{"compound": "4H-SiC", "space_group": "P63mc", "system": "(10-10) surface, 8.0 Å film, hydrogen-capped", "method": "PBE", "valence band maximum below the vacuum level [eV]": 5.02}